crystal  case  functional  remark  result
glassy InGaZnO4  O atom (bonded to 1 Ga and 3 Zn; 2.87 Å from the defect) at an O vacancy holding two H (charge 0; as two H on metals; the missing O was bonded to 1 In, 1 Ga and 1 Zn; nearest metals Ga at 1.8 Å, Zn at 2.2 Å, In at 2.3 Å, Zn at 2.8 Å and Ga at 3.6 Å)  LAK on r²SCAN geometries  such values missed their lab check; a learned potential made the glass; includes a lasting rearrangement of the glass  ¹⁷O quadrupolar coupling constant C_Q -2.35 MHz
amorphous oxide of In and Ga in the atomic ratio 1:1  O atom (bonded to 1 In and 3 Ga; 2.46 Å from the defect) at an O vacancy (charge 0; the missing O was bonded to 1 In and 2 Ga; nearest metals Ga at 1.5 Å, Ga at 1.6 Å, In at 2.3 Å, In at 3.5 Å and Ga at 3.6 Å)  HSE06 on r²SCAN geometries  such values missed their lab check; a learned potential made the glass; includes a lasting rearrangement of the glass  ¹⁷O quadrupolar coupling constant C_Q 3.13 MHz
amorphous In-Ga-Zn oxide (In:Ga:Zn = 10:1:1)  O atom (bonded to 2 In and 1 Ga; 3.60 Å from the defect) at interstitial H (charge +1; as a hydroxyl; nearest metals Zn at 2.2 Å, In at 2.5 Å, In at 2.6 Å, In at 2.7 Å and In at 2.9 Å)  HSE06 on r²SCAN geometries  such values missed their lab check; a learned potential made the glass  ¹⁷O quadrupolar coupling constant C_Q 4.27 MHz
a-InGaZnO (In:Ga:Zn = 4:1:1)  O atom (bonded to 2 In, 1 Ga and 1 Zn; 2.94 Å from the defect) at interstitial H (charge +1; as a hydroxyl; nearest metals In at 2.7 Å, Ga at 2.7 Å, In at 2.7 Å, In at 2.8 Å and In at 2.9 Å)  LAK on r²SCAN geometries  such values missed their lab check; a learned potential made the glass  ¹⁷O quadrupolar coupling constant C_Q 2.97 MHz
a-InGaZnO (In:Ga:Zn = 1:3:2)  O atom (bonded to 3 Ga; 3.24 Å from the defect) at an O vacancy holding one H (charge -1; as H on metal; the missing O was bonded to 1 In, 1 Ga and 2 Zn; nearest metals Zn at 1.4 Å, Ga at 1.6 Å, Zn at 2.3 Å, In at 2.4 Å and Ga at 3.4 Å)  r²SCAN  such values missed their lab check; a learned potential made the glass; it may ionize in a larger cell; metals trap two of the electrons, and in HSE06 such forms are almost never as stable as charge +1  ¹⁷O quadrupolar coupling constant C_Q 5.49 MHz; EFG asymmetry parameter η 0.28
a-InGaZnO (In:Ga:Zn = 2:2:1)  O atom (bonded to 3 In; to 2 In and 1 Zn without the defect; 3.79 Å from the defect) at interstitial H (charge -1; as a hydroxyl; nearest metals Ga at 2.4 Å, Zn at 2.4 Å, Ga at 2.6 Å, In at 2.8 Å and Zn at 2.9 Å)  LAK on r²SCAN geometries  such values missed their lab check; a learned potential made the glass; it may ionize in a larger cell; metals trap two of the electrons, and in HSE06 such forms are almost never as stable as charge +1  ¹⁷O quadrupolar coupling constant C_Q 4.34 MHz
a-InGaZnO (In:Ga:Zn = 3:1:2)  O atom (bonded to 3 In and 1 Zn at 1.95 to 2.23 Å), defect-free, quenched sample 5  LAK on r²SCAN geometries  such values missed their lab check; a learned potential made the glass  ¹⁷O quadrupolar coupling constant C_Q -0.64 MHz
amorphous In-Ga-Zn oxide (In:Ga:Zn = 5:1:3)  O atom (bonded to 4 In; 3.08 Å from the defect) at interstitial H (charge -1; as a hydroxyl; nearest metals In at 2.5 Å, In at 2.6 Å, In at 2.6 Å, In at 2.7 Å and Zn at 3.4 Å)  r²SCAN  such values missed their lab check; a learned potential made the glass; it may ionize in a larger cell; metals trap two of the electrons, and in HSE06 such forms are almost never as stable as charge +1; includes a lasting rearrangement of the glass  ¹⁷O quadrupolar coupling constant C_Q 2.72 MHz; EFG asymmetry parameter η 0.09
a-InGaZnO (In:Ga:Zn = 1:1:2)  O atom (bonded to 2 In and 2 Zn; 2.55 Å from the defect) at interstitial H (charge -1; as a hydroxyl; nearest metals Zn at 2.3 Å, Zn at 2.5 Å, Zn at 2.6 Å, In at 2.9 Å and Zn at 2.9 Å)  r²SCAN  such values missed their lab check; a learned potential made the glass; it may ionize in a larger cell; metals trap two of the electrons, and in HSE06 such forms are almost never as stable as charge +1; includes a lasting rearrangement of the glass  ¹⁷O quadrupolar coupling constant C_Q -2.99 MHz; EFG asymmetry parameter η 0.51
amorphous In-Ga-Zn oxide (In:Ga:Zn = 1:2:1)  O atom (bonded to 2 In and 2 Ga at 2.00 to 2.25 Å), defect-free, quenched sample 2  r²SCAN  such values missed their lab check; a learned potential made the glass  ¹⁷O quadrupolar coupling constant C_Q 3.27 MHz; EFG asymmetry parameter η 0.26
a-InGaZnO (In:Ga:Zn = 4:2:3)  O atom (bonded to 2 In and 1 Ga; 3.89 Å from the defect) at an O vacancy (charge +2; the missing O was bonded to 1 In, 1 Ga and 2 Zn; nearest metals Zn at 2.1 Å, In at 2.5 Å, Ga at 2.6 Å, Zn at 2.7 Å and Zn at 3.5 Å)  HSE06 on r²SCAN geometries  such values missed their lab check; a learned potential made the glass; includes a lasting rearrangement of the glass  ¹⁷O quadrupolar coupling constant C_Q 4.29 MHz
glassy In2O3  O atom (bonded to 4 In at 2.14 to 2.32 Å), defect-free, quenched sample 2  r²SCAN with semicore states  such values missed their lab check; a learned potential made the glass; the sign means little, as η is near 1  ¹⁷O quadrupolar coupling constant C_Q -1.54 MHz
a-InGaZnO (In:Ga:Zn = 2:1:1)  O atom (bonded to 3 In and 1 Zn at 1.93 to 2.21 Å), defect-free, quenched sample 6  r²SCAN  such values missed their lab check; a learned potential made the glass; the sign means little, as η is near 1  ¹⁷O quadrupolar coupling constant C_Q -1.55 MHz; EFG asymmetry parameter η 0.96
amorphous In-Ga-Zn oxide (In:Ga:Zn = 2:3:1)  O atom (bonded to 3 Ga; 3.17 Å from the defect) at an O vacancy (charge 0; the missing O was bonded to 1 In, 1 Ga and 1 Zn; nearest metals Ga at 1.4 Å, Zn at 2.0 Å, In at 2.0 Å, In at 3.3 Å and Zn at 3.4 Å)  LAK on r²SCAN geometries  such values missed their lab check; a learned potential made the glass  ¹⁷O quadrupolar coupling constant C_Q 4.77 MHz